DFT results

Compound & Symmetry & System & Functional & Calculated lowest direct band-gap energy E$_{dir}$ [eV] & experiment \\
\hline
YSeH & #187 & +2.4% strain along [11-20], no Poisson relaxation & PBEsol & 1.627 & - \\
Ag2PtCl6 (silver platinum chloride) & #225 & - & r2SCAN & 1.657 & - \\
ScAl$_{2}$N$_{3}$ & #156 & in the unit cell of GaAl$_{2}$N$_{3}$ & PBEsol0 & 5.025 & - \\
NaCl-type LiI & - & under biaxial strain of +1.5% in the (001) plane, other dimensions fixed & HSE06@PBE & 5.300 & unstrained LiI (rock salt, Fm-3m): band gap 6.1 eV (mostly low-temperature values) \\